Task: estimate the PBEsol ΔSCF on r2SCAN+rVV10 geometries result for a surface Al atom (bonded to 3 O, and to C of the adsorbate; 0.1 Å below the adsorbate-free surface's top heavy atom) beside intact adsorbed AlMe3 on pristine am-Al₂O₃ surface (coverage 0.90 per nm²) (remark: its lab check passed, but had no case like this; one small patch, and a learned potential made the glass; at best metastable, as a reacted form is lower).
Answer: core-level Al 2p3/2 binding-energy shift (relative to the substrate's own line) -0.42 eV